DFT results

* reaction 3 WOF4(g) + 3/4 (CH3)3CNH2(g) → W(s) + 2 WF6(g) + 3 CO(g) + 33/8 H2(g) + 3/8 N2(g): ωB97M(2) with measured sublimation enthalpies (remark: the same calculation in ωB97M-V missed its lab check) ΔH_298K for the reaction 6.33 eV